monoclinic AuPd8Sb2 (space group Cm) | r2SCAN meta-GGA | volume: 16.8 Å³ per atom
tetragonal Pd9MnY2 (space group P4/mmm) | r2SCAN meta-GGA | net moment: 0.00 μB per atom
orthorhombic HgKRb2F5 (space group Immm) | r2SCAN meta-GGA | electron density of states mass: 0.68 m_e | effective density of conduction states at 300 K: 1.4e+19 per cm³ | distance to the next conduction band: 2.83 eV | hole mass: 1.7 m_e | hole density of states mass: 6.2 m_e | effective density of valence states at 300 K: 3.9e+20 per cm³
rhombohedral Ga4HgSb4Te (space group R3m) | r2SCAN+rVV10 | electron mass (in the ab plane): 0.023 m_e | electron mass (along c): 0.032 m_e